First-principles data

| Crystal | Case | Functional | Remark | Result |
|---|---|---|---|---|
| interstitial O in the subsurface of Al-terminated Al₃Ta(110) | 1.4 O atoms/nm², lowest-energy site within 2.15 Å below the surface | rev-vdW-DF2 | - | O vibrational frequency (lowest of three modes, frozen lattice) 301 cm⁻¹; ν_mid(O) (middle of 3 modes, fixed host) 425 cm⁻¹; O vib. freq. (fixed host, max. of 3 modes) 493 cm⁻¹ |
| one oxygen atom introduced into the amorphous Ti₃₅Si₂₂N₄₃ structure | in one cell, at the most stable site, with nearby atoms Si 1.71, Ti 2.09, Ti 2.14, Ti 2.17, Ti 2.30 Å away | DFT (r2SCAN) | a most stable site has a host atom moved to another place, and a lower one may have been missed; a learned potential made the glass | O vibrational frequency (frozen host, lowest of three modes) 389 cm⁻¹; ν_2 of O (fixed host, ν_1 ≤ ν_2 ≤ ν_3) 472 cm⁻¹; ω_max of the three O vibrational modes in the frozen-host approximation 669 cm⁻¹ |
| one oxygen atom introduced into the amorphous Ta₂N structure | strongest binding site in one cell, Ta neighbor distances 1.99/2.14/2.36 Å | DFT (r2SCAN) | a most stable site has a host atom moved to another place, and a lower one may have been missed; a learned potential made the glass | O vibrational frequency (frozen host, lowest of three modes) 238 cm⁻¹; ν_2 of O (fixed host, ν_1 ≤ ν_2 ≤ ν_3) 415 cm⁻¹; ω_max of the three O vibrational modes in the frozen-host approximation 495 cm⁻¹ |
| atomic O on the Al-terminated γ-TiAl(110) surface | indices of the four-atom cell, 1.5 O atoms/nm², most stable site | rev-vdW-DF2 | - | O vibrational frequency (lowest of three modes, frozen lattice) 334 cm⁻¹; ν_mid(O) (middle of 3 modes, fixed host) 356 cm⁻¹; O vib. freq. (fixed host, max. of 3 modes) 362 cm⁻¹ |
| interstitial O in the subsurface of Si-terminated NbSi₂(101̄2) | weakest-bound O at 4.9 atoms/nm² (5/cell), most stable site at 2.15–4.3 Å depth, others still adsorbed | rev-vdW-DF2 | - | O vibrational frequency (lowest of three modes, frozen lattice) 285 cm⁻¹; ν_mid(O) (middle of 3 modes, fixed host) 330 cm⁻¹; O vib. freq. (fixed host, max. of 3 modes) 718 cm⁻¹ |
| O_ad on Mo₃Si(110) (Si termination) | least tightly bound of 3 adsorbed O per cell (4.4 per nm²), on its energetically most favorable site, with the others kept on the surface | rev-vdW-DF2 | - | O vibrational frequency (lowest of three modes, frozen lattice) 179 cm⁻¹; ν_mid(O) (middle of 3 modes, fixed host) 415 cm⁻¹; O vib. freq. (fixed host, max. of 3 modes) 659 cm⁻¹ |
| subsurface oxygen occupying an interstitial position in Si-terminated tetragonal WSi₂(112) | 1.2 oxygen atoms per nm², in the most stable of the sites lying 2.15 to 4.3 Å under the surface | rev-vdW-DF2 | - | O vibrational frequency (lowest of three modes, frozen lattice) 441 cm⁻¹; ν_mid(O) (middle of 3 modes, fixed host) 443 cm⁻¹; O vib. freq. (fixed host, max. of 3 modes) 606 cm⁻¹ |
| interstitial O in the subsurface of Si-terminated CoSi₂(111) | 4.0 O/nm² adlayer (2 per cell), weakest-bound atom placed in its most stable position at most 2.58 Å beneath the surface, all others adsorbed | rev-vdW-DF2 | - | O vibrational frequency (lowest of three modes, frozen lattice) 207 cm⁻¹; ν_mid(O) (middle of 3 modes, fixed host) 573 cm⁻¹; O vib. freq. (fixed host, max. of 3 modes) 665 cm⁻¹ |
| interstitially dissolved O in the subsurface region of CoSi(100) terminated by Co and Si | 1.3 oxygen atoms per nm², in the most stable of the sites lying 2.15 to 4.3 Å under the surface | rev-vdW-DF2 | - | O vibrational frequency (lowest of three modes, frozen lattice) 504 cm⁻¹; ν_mid(O) (middle of 3 modes, fixed host) 604 cm⁻¹; O vib. freq. (fixed host, max. of 3 modes) 614 cm⁻¹ |
| subsurface interstitial O under the Si-terminated tetragonal MoSi2(112) surface | the most weakly bound atom of an adsorbed layer of 4.8 O atoms/nm² (4 per cell), with the others left on the surface, most stable site 2.15 to 4.3 Å deep | rev-vdW-DF2 | a host atom moved far off its site | O vibrational frequency (lowest of three modes, frozen lattice) 331 cm⁻¹; ν_mid(O) (middle of 3 modes, fixed host) 424 cm⁻¹; O vib. freq. (fixed host, max. of 3 modes) 621 cm⁻¹ |
| interstitial O atom beneath the Cu(111) surface | 5.9 O/nm² adlayer (3 per cell), weakest-bound atom placed in its most stable position at most 2.15 Å beneath the surface, all others adsorbed | rev-vdW-DF2 | a host atom moved far off its site | O vibrational frequency (lowest of three modes, frozen lattice) 202 cm⁻¹; ν_mid(O) (middle of 3 modes, fixed host) 317 cm⁻¹; O vib. freq. (fixed host, max. of 3 modes) 369 cm⁻¹ |
| transition state for O penetration into the Si-terminated TaSi₂(101̄2) surface | the most weakly bound atom of an adsorbed layer of 4.9 O atoms/nm² (5 per cell), with the others left on the surface, between its most stable site up to 2.15 Å deep and that 2.15 to 4.3 Å deep | rev-vdW-DF2 | - | O vibrational frequency (lower of two transverse modes, frozen lattice) 534 cm⁻¹; larger of the two oxygen normal-mode frequencies transverse to the reaction path with the host immobilized 729 cm⁻¹ |
| subsurface interstitial O under the Al/Rh-terminated RhAl(110) surface | the most weakly bound atom of an adsorbed layer of 10.6 O atoms/nm² (8 per cell), with the others left on the surface, most stable site 2.15 to 4.3 Å deep | rev-vdW-DF2 | the layer reconstructs the surface, and other reconstructions may be lower; a whole plane shifted sideways, so it may depend on the slab's size | O vibrational frequency (lowest of three modes, frozen lattice) 313 cm⁻¹; ν_mid(O) (middle of 3 modes, fixed host) 504 cm⁻¹; O vib. freq. (fixed host, max. of 3 modes) 581 cm⁻¹ |
| Ta(110) with O at the transition state for inward diffusion | O at 1.6 at./nm², between its strongest binding sites on the surface and within 2.15 Å below it | rev-vdW-DF2 | - | O vibrational frequency (lower of two transverse modes, frozen lattice) 397 cm⁻¹; larger of the two oxygen normal-mode frequencies transverse to the reaction path with the host immobilized 551 cm⁻¹ |
| TS geometry for migration of atomic oxygen into the IrAl(110) surface terminated by both Al and Ir | O at 2.0 at./nm², between its strongest binding sites on the surface and within 2.15 Å below it | rev-vdW-DF2 | - | O vibrational frequency (lower of two transverse modes, frozen lattice) 203 cm⁻¹; larger of the two oxygen normal-mode frequencies transverse to the reaction path with the host immobilized 611 cm⁻¹ |
| one oxygen atom introduced into the amorphous Ti₃₅Al₁₅N₅₀ structure | in one cell, at the highest saddle of the easiest endless path, with nearby atoms Ti 1.86, Ti 1.95, N 2.51 Å away | DFT (r2SCAN) | a learned potential made the glass; no mode is imaginary here, as the unstable one also moves the host | O vibrational frequency (frozen host, lowest of three modes) 154 cm⁻¹; ν_2 of O (fixed host, ν_1 ≤ ν_2 ≤ ν_3) 457 cm⁻¹; ω_max of the three O vibrational modes in the frozen-host approximation 577 cm⁻¹ |